Simulation summary

Co3IrNi2 (P3m1), (11-20) facet, 5.1 Å film by HISS (remark: doubtful: the run may have ended in a false, metastable or unconverged electronic or spin state) → largest spin moment on one atom 2.225 μB
Pt3S3Se5V (Cm), sheet, 1 layer by DFT-r2SCAN → largest spin moment on one atom 1.262 μB